According to PBEsol, IrPtSi2 [Pmn21, orthorhombic] (-0.75% [010] uniaxial strain) has a cell length a of 3.550 Å, a lattice parameter b of 5.383 Å, a c-axis length of 6.034 Å, a ρ of 12.77 g/cm3, a mean NN distance of 2.402 Å and a minimum distance from Pt to its nearest neighbors of 2.399 Å.
According to PBE, CoCuLi4O4 [P2/m, monoclinic] (biaxial ε∥ = -0.5%, (001) plane) has a cell length a of 5.257 Å, a lattice parameter b of 2.798 Å, a c-axis length of 6.695 Å, a ρ of 3.748 g/cm3, a mean NN distance of 1.937 Å and a minimum distance from Co to its nearest neighbors of 1.893 Å.
In experiments on unstrained Si2W (tetragonal, I4/mmm), a = 3.21, c = 7.829 Å and the density is 9.87 g/cm³ (theoretical density). At the PBEsol level, tetragonal Si2W (+2.4% [110] uniaxial strain) shows a cell length a of 3.238 Å, a c-axis length of 7.793 Å, a ρ of 9.756 g/cm3, a mean NN distance of 2.586 Å, a minimum distance from Si to its nearest neighbors of 2.578 Å and a distance from Si to its farthest first-shell neighbor of 2.669 Å.
According to LDA, LaNb2O8Y [C2, monoclinic] has a cell length a of 7.038 Å, a lattice parameter b of 11.01 Å, a c-axis length of 5.063 Å, a ρ of 6.019 g/cm3, a mean NN distance of 1.955 Å and a conventional unit-cell parameter β of 130.4 °.
According to PBE, B2CaO6Pt [R-3, rhombohedral] has a cell length a of 4.843 Å, a c-axis length of 16.21 Å, a ρ of 5.337 g/cm3, a mean NN distance of 1.551 Å, a minimum distance from Ca to its nearest neighbors of 2.383 Å and a distance from Ca to its farthest first-shell neighbor of 2.383 Å.
At the PBE+U level, Co2K2O5Rb4 [C2/m, monoclinic] shows a cell length a of 6.915 Å, a lattice parameter b of 11.97 Å, a c-axis length of 6.874 Å and a conventional unit-cell parameter β of 91.20 °.
According to r²SCAN+rVV10, WMo3SeTe7 [Pm] has a cell length a of 6.250 Å, a lattice parameter b of 3.471 Å, a c-axis length of 14.16 Å, a ρ of 7.806 g/cm3, a mean NN distance of 2.716 Å and a conventional unit-cell parameter β of 91.60 °.
According to PBE+U, Cr3F6NaO2 [P21/c, monoclinic] has a cell length a of 5.667 Å, a lattice parameter b of 4.794 Å, a c-axis length of 10.46 Å and a conventional unit-cell parameter β of 97.40 °.
At the r²SCAN+D3(BJ) level, ordered MoS0.25Se1.75 [P3m1, trigonal] shows a cell length a of 3.285 Å, a c-axis length of 25.83 Å, a ρ of 6.665 g/cm3, a mean NN distance of 2.506 Å, a minimum distance from Se to its nearest neighbors of 2.522 Å and a distance from Se to its farthest first-shell neighbor of 2.530 Å.
According to PBE, AlMnNi6 [P4/mmm, tetragonal] has a cell length a of 3.578 Å, a c-axis length of 7.091 Å, a ρ of 7.939 g/cm3 and a mean NN distance of 2.518 Å.
At the PBEsol level, HfNb2O8Zr [Pm, monoclinic] (+0.75% [001] uniaxial strain) shows a cell length a of 5.340 Å, a lattice parameter b of 3.270 Å, a c-axis length of 7.867 Å, a ρ of 7.378 g/cm3, a mean NN distance of 2.067 Å and a minimum distance from Nb to its nearest neighbors of 2.040 Å.
As measured, CoSe (B8, P63/mmc) at ambient pressure has a density of 7.647 g/cm³. As measured, CoSe (freboldite, P63/mmc) at ambient pressure has a = 3.61, c = 5.28 Å. According to PBEsol, CoSe [P63/mmc, hexagonal] (under 1.5 GPa pressure) has a cell length a of 3.540 Å, a c-axis length of 5.088 Å, a ρ of 8.294 g/cm3, a mean NN distance of 2.407 Å, a minimum distance from Se to its nearest neighbors of 2.407 Å and a distance from Se to its farthest first-shell neighbor of 2.407 Å.
At the PBE level, AsCl2GeK [P-6m2, hexagonal] (under 4.5 GPa pressure) shows a cell length a of 4.250 Å, a c-axis length of 8.466 Å, a ρ of 3.230 g/cm3, a mean NN distance of 2.590 Å, a minimum distance from As to its nearest neighbors of 2.454 Å and a distance from As to its farthest first-shell neighbor of 2.454 Å.
At the PBEsol level, GaAlO3 [R3c] (at 2.5 GPa) shows a cell length a of 4.872 Å, a c-axis length of 13.14 Å, a ρ of 5.337 g/cm3 and a mean NN distance of 1.878 Å.
In experiments on unstrained AlN (wurtzite, P63mc), a = 3.111, c = 4.979 Å and the density is 3.26 g/cm³ (300 K). According to PBEsol, wurtzite AlN (+1.5% [11-20] uniaxial strain) has a cell length a of 3.115 Å, a c-axis length of 4.967 Å, a ρ of 3.231 g/cm3, a mean NN distance of 1.893 Å, a minimum distance from Al to its nearest neighbors of 1.893 Å and a distance from Al to its farthest first-shell neighbor of 1.905 Å.
According to PBE, CuPt-ordered GaAlAs2 [R3m] (at 0.5 GPa) has a cell length a of 4.051 Å, a c-axis length of 19.83 Å, a ρ of 4.358 g/cm3 and a mean NN distance of 2.478 Å.
Experimentally, CuInSe2 (I-42d) at ambient pressure has a density of 5.75 g/cm³. At the PBEsol level, CuAu-type CuInSe2 (under 1 GPa pressure) shows a cell length a of 4.081 Å, a c-axis length of 5.710 Å, a ρ of 5.872 g/cm3, a mean NN distance of 2.440 Å, a minimum distance from In to its nearest neighbors of 2.605 Å and a distance from In to its farthest first-shell neighbor of 2.605 Å.
According to PBE, Ti2Si3C5 [R3m] (+1.5% biaxial strain in the (0001) plane) has a cell length a of 3.222 Å, a c-axis length of 39.38 Å, a ρ of 3.378 g/cm3, a mean NN distance of 1.942 Å, a minimum distance from C to its nearest neighbors of 1.897 Å and a distance from C to its farthest first-shell neighbor of 2.087 Å.
At the PBEsol level, InGa5N6 [Cm] (-1% biaxial strain in the (001) plane) shows a cell length a of 11.84 Å, a lattice parameter b of 3.200 Å, a c-axis length of 7.777 Å, a ρ of 6.394 g/cm3, a mean NN distance of 1.950 Å and a minimum distance from N to its nearest neighbors of 1.910 Å.
At the PBEsol level, InGaSe2 [I222] (+1% uniaxial strain along [010]) shows a cell length a of 6.467 Å, a lattice parameter b of 7.815 Å, a c-axis length of 7.778 Å, a ρ of 5.788 g/cm3, a mean NN distance of 2.661 Å and a minimum distance from Ga to its nearest neighbors of 2.444 Å.
According to PBEsol, Hf2O6PbSr [Amm2, orthorhombic] (-2.4% [010] uniaxial strain) has a cell length a of 4.159 Å, a lattice parameter b of 7.977 Å, a c-axis length of 8.191 Å, a ρ of 9.139 g/cm3, a mean NN distance of 2.139 Å and a minimum distance from O to its nearest neighbors of 2.015 Å.
At the PBEsol level, CNb6P5 [P2/m, monoclinic] (under 6 GPa pressure) shows a cell length a of 6.050 Å, a lattice parameter b of 3.374 Å, a c-axis length of 8.639 Å, a ρ of 6.822 g/cm3, a mean NN distance of 2.349 Å and a minimum distance from C to its nearest neighbors of 2.141 Å.
According to PBEsol, BiLiO3 [R3c, rhombohedral] has a cell length a of 5.323 Å, a c-axis length of 14.22 Å, a ρ of 7.532 g/cm3 and a mean NN distance of 2.027 Å.
As measured, unstrained In2Se4Zn (defect chalcopyrite, I-4) has a = 5.711, c = 11.42 Å (298 K) and a density of 5.44 g/cm³. According to PBE, defect chalcopyrite In2Se4Zn (biaxial ε∥ = -2%, (001) plane) has a cell length a of 5.693 Å, a c-axis length of 11.99 Å, a ρ of 5.219 g/cm3, a mean NN distance of 2.531 Å, a minimum distance from In to its nearest neighbors of 2.627 Å and a distance from In to its farthest first-shell neighbor of 2.637 Å.